compound & space group & system & theory & remark & upper cutoff frequency for 50% of the cumulative phonon thermal conductivity [THz] & phonon mean free path at 50% cumulative thermal conductivity [nm] \\
\hline
ZnInGaO4 & R3m & Pb on In's site, ordered model, charge +1, no free-carrier scattering, 1e20 defects/cm³, 300 K, relaxation-time approximation & HSE06 (partly with r2SCAN force constants) + T-matrix and Boltzmann transport & the same calculation in r2SCAN missed its lab check on dopants that give free carriers; the defect's scattering is probably a little low; the real, disordered material conducts heat much less well & 1.7 & 180 \\